First-principles data

According to HSE06 on r²SCAN geometries, an O atom (bonded to 2 In, 1 Ga and 1 Zn at 1.90 to 2.35 Å) in InGaZnO4 (amorphous, quench rate = 270 K/ps) (pristine structure from quench run 5) (remark: such values missed their lab check; a learned potential made the glass) has an electric quadrupole coupling constant C_Q of the O-17 nucleus of 2.08 MHz.